Calculated properties

Q: What does r²SCAN+rVV10 give for a shorted capacitor of tetragonal (P4mm) PbTiO3 (001) between RuO2-ended SrRuO3(001) electrodes (17 cation planes thick, ending in PbO, at -1% biaxial strain, cubic perovskite SrRuO3 strained to fit the film, abrupt single-domain model, planes counted from the interface that the polarization points away from) (remark: not checked against measurements)?
A: The average cation charge from Bader analysis in cation layer 1 is 1.46 e, the average cation charge from Bader analysis in cation layer 2 is 2.29 e, the average cation charge from Bader analysis in cation layer 3 is 1.43 e, the average cation charge from Bader analysis in cation layer 4 is 2.30 e, the average cation charge from Bader analysis in cation layer 5 is 1.43 e and the average cation charge from Bader analysis in cation layer 6 is 2.30 e.

Task: estimate the r²SCAN+rVV10 result for an orthorhombic (Pca2_1) Hf$_{0.5}$Zr$_{0.5}$O$_2$(001) ferroelectric capacitor with Ti-terminated TiN(111) electrodes at zero bias (8 cation planes thick, ordered alloy, at +2% biaxial strain, rock-salt TiN strained to fit the film, abrupt single-domain model, polarization counted from cubic fluorite, planes counted from the interface that the polarization points away from) (remark: not checked against measurements).
Answer: average cation charge from Bader analysis in cation layer 1 2.16 e, average cation charge from Bader analysis in cation layer 2 2.66 e, average cation charge from Bader analysis in cation layer 3 2.67 e, average cation charge from Bader analysis in cation layer 4 2.67 e, average cation charge from Bader analysis in cation layer 5 2.67 e and average cation charge from Bader analysis in cation layer 6 2.66 e

Task: estimate the r²SCAN+rVV10 result for a zero-bias MIM junction of FE Hf$_{0.5}$Zr$_{0.5}$O$_2$(001) (Pca2_1) with W(110) on both sides (8 cation planes thick, ordered alloy, at +2% biaxial strain, bcc W strained to fit the film, abrupt single-domain model, polarization counted from cubic fluorite, planes counted from the interface that the polarization points away from) (remark: not checked against measurements).
Answer: average cation charge from Bader analysis in cation layer 1 2.43 e, average cation charge from Bader analysis in cation layer 2 2.67 e, average cation charge from Bader analysis in cation layer 3 2.67 e, average cation charge from Bader analysis in cation layer 4 2.67 e, average cation charge from Bader analysis in cation layer 5 2.67 e and average cation charge from Bader analysis in cation layer 6 2.67 e